DFT results

| crystal | symmetry | functional | result |
|---|---|---|---|
| Ca2Ni3Si2 | C2/m | r2SCAN | nickel 3d occupation number per atom 9.0; occupied Ni 3d band center relative to the Fermi level -2.04 eV; silicon 3p occupation number per atom 3.5; occupied Si 3p band center relative to the Fermi level -3.39 eV |
| Y$_{2}$IrTe | R3m | r2SCAN+rVV10 | calculated E$_{gap}$ 0.0 eV |
| FeSn$_{3}$ | Cmce | r2SCAN | mean Bader effective charge Q$_{B}$ of Fe -0.04 e; mean Bader effective charge Q$_{B}$ of Sn 0.01 e |
| GaVO$_{3}$ | P2$_{1}$/m | r2SCAN+U | average Bader volume of Ga 8.0 Å^3; average Bader volume of V 9.1 Å^3; average Bader volume of O 13.2 Å^3 |
| RhInSn3 | C2/m | r2SCAN | mean Bader effective charge Q$_{B}$ of Rh -1.02 e; mean Bader effective charge Q$_{B}$ of In 0.36 e; mean Bader effective charge Q$_{B}$ of Sn 0.22 e |
| CaScZrIr$_{2}$ | I$\bar{4}$m2 | r2SCAN | absorption cross section per unit volume of a small sphere in water from 400 to 700 nm 15 μm²/μm³; absorption cross section per unit volume of a small sphere in water from 700 to 1350 nm 6.8 μm²/μm³ |
| CdBeSe$_{2}$ | I$\bar{4}$2d | r2SCAN | Pugh ratio (K/G) 2.15; longitudinal sound velocity v$_{L}$ 4.45 km s⁻¹; transverse wave speed c$_{T}$ 2.39 km s⁻¹; average sound velocity 2.66 km s⁻¹; T$_{D}$ 282 K; minimum phonon thermal conductivity 0.65 W m⁻¹ K⁻¹ |
| Sr$_{4}$SbAsI$_{2}$ | P2/m | r2SCAN | bandgap (r2SCAN, SOC not included) 1.41 eV |
| Hf$_{6}$Zr$_{2}$Fe | P$\bar{6}$2m | r2SCAN | hafnium 5d occupation number per atom 3.0; occupied Hf 5d band center relative to the Fermi level -1.73 eV; zirconium 4d occupation number per atom 3.2; occupied Zr 4d band center relative to the Fermi level -1.56 eV; iron 3d occupation number per atom 6.9; occupied Fe 3d band center relative to the Fermi level -1.80 eV |
| Y$_{2}$RhZn | Amm2 | r2SCAN | yttrium 4d occupation number per atom 2.1; occupied Y 4d band center relative to the Fermi level -1.86 eV; rhodium 4d occupation number per atom 8.5; occupied Rh 4d band center relative to the Fermi level -2.33 eV; zinc 3d occupation number per atom 9.9; occupied Zn 3d band center relative to the Fermi level -7.44 eV |
| TlCu$_{2}$PdBr$_{8}$ | P2/m | HSE06 | max. abs. magnetic moment per Cu atom (within atomic spheres) 0.33 Bohr magnetons; max. abs. magnetic moment per Br atom (within atomic spheres) 0.13 Bohr magnetons |
| Tm$_{2}$ReC$_{2}$ | Pnma | r2SCAN | ħω_p (intraband, unscreened) 2.74 eV; lowest bare plasma energy over all polarisations 2.34 eV; lowest volume plasmon energy E$_{p}$ 18.14 eV; absorptance averaged over the solar spectrum in the opaque limit 54 %; VLT (10 nm film) 32 %; width of the photon-energy range with hyperbolic dispersion 0.00 eV |
| Fe$_{5}$Co$_{3}$ | I4/mmm | r2SCAN | absorption cross section per unit volume of a small sphere in water from 400 to 700 nm 14 μm²/μm³; absorption cross section per unit volume of a small sphere in water from 700 to 1350 nm 5.4 μm²/μm³ |
| HfMnC | P$\bar{6}$2m | r2SCAN | E$_{form}$ -0.3 eV per atom |
| RbKPb$_{2}$F$_{6}$ | Amm2 | r2SCAN | energy separation between the two highest valence bands 0.96 eV |
| RbSn | I4$_{1}$/acd | r2SCAN | mean Bader effective charge Q$_{B}$ of Rb 0.73 e; mean Bader effective charge Q$_{B}$ of Sn -0.73 e |